Calculated properties

r2SCAN predicts that an In atom (with a share of the trapped electrons; neighbours O at 2.16, 2.18, 2.20 and 2.29 Å; nearest metal Ga at 2.64 Å; 2.96 Å from the defect) at interstitial H (charge -1; as a hydroxyl; nearest metals Zn at 2.7 Å, In at 2.8 Å, Ga at 2.8 Å, In at 3.0 Å and Zn at 3.1 Å) in InGaZnO4 in a low-density amorphous state at 5.24 g/cm³ (remark: such values missed their lab check, which had only other elements; a learned potential made the glass; metals trap two of the electrons, and in HSE06 such forms are almost never as stable as charge +1; includes a lasting rearrangement of the glass) has an indium-115 quadrupolar coupling C_Q of -274 MHz and a ηQ of 0.24.

r2SCAN on HSE06 geometries predicts that the V_O–F_O complex in alpha-quartz SiO2 in P3221, No. 154 (charge 0, spin 1/2, about C1 symmetry, nucleus: O with 2 Si at 1.61 to 1.62 Å, 3.41 Å from the atom with the most spin) (remark: in a test radical the isotropic part was over 25% off the all-electron value) has an isotropic hyperfine interaction with the oxygen-17 nucleus of -35.5 MHz and an anisotropic ¹⁷O hyperfine coupling constant b (A∥ = a + 2b) of -2.56 MHz.

r2SCAN on r2SCAN+rVV10 geometries gives a surface Ru atom (bonded to 9 Ru, and to Si and I of the adsorbate; 0.1 Å above the adsorbate-free surface's top heavy atom) beside reacted SiI4 (split into Si (on Ru) and 4 × I (on Ru)) on pristine Ru(0001) (at a coverage of 0.99/nm²) (remark: other products may be lower) a ground-state partial charge on Ru from Bader analysis of -0.06 e and a Q_Bader of Ru (final state, incl. core-hole charge) of -0.33 e.

harmonic transition-state theory on optB88-vdW//rev-vdW-DF2 gives SiCl* → Cl* + Si* on Mo(321) (remark: the same calculation in rev-vdW-DF2 missed its lab check on barriers; the saddle is mainly another motion than the bond's breaking) a log10 of the rate constant of the forward reaction in s⁻¹ at 200 °C of 11.9, a log10 of the rate constant of the forward reaction in s⁻¹ at 300 °C of 12.0, a log10 of the rate constant of the forward reaction in s⁻¹ at 400 °C of 12.0 and a log10 of the reverse rate constant in s⁻¹ at 300 °C, per site at unit coverages of 0.2.

RPBE//r2SCAN+rVV10 predicts that the reaction Hf* + 4 F* + CH4(g) → Hf vacancy + HfF3(CH3)(g) + HF(g) at a top Hf atom (originally bonded to already come out onto the surface, 6.3 Å from its site, and has 6 F) on fluorinated monoclinic HfO2(-111), with 18.3 F per nm² (in a rebuilt form of the surface, 1.31 nm² cell) (remark: r2SCAN+rVV10 missed its lab check on which materials etch; the surface has many rebuilt forms, and lower ones may exist; the surface is metastable, as it has a lower form) has a total reaction energy per atom removed of 3.24 eV.

r2SCAN+rVV10 gives the band of the wag of NH2 bonded to Si (mixed with the Si-N stretch of NH2 bonded to Si; the lower in wavenumber of 2 such; one mode per cell) at the reacting site after the step N-H* + MoO2Cl2 → N-MoO2Cl* + HCl on (NH2 + H)/Si(100)-(2×1) with one pair on every dimer and all pairs oriented alike along the row (computational cell 1.2 nm² in area) (remark: the product may have lower forms) a harmonic frequency ω of 468 cm-1 and a harmonic frequency with H replaced by D of 373 cm-1.